{"formula": "In2SeS4", "sg": "C2/m", "xc": "r2SCAN+D3(BJ)", "remark": "doubtful: the cell and its end members may not have kept one structure", "ΔE_mix vs. C2/m In2Se5 and C2/m In2S5 [meV per atom]": -63.14}
{"formula": "In2Se3S2", "sg": "Cm", "xc": "r2SCAN+D4", "remark": "doubtful: it includes the strain energy of another functional's geometry", "ΔE_mix vs. C2/m In2Se5 and C2/m In2S5 [meV per atom]": 28.30}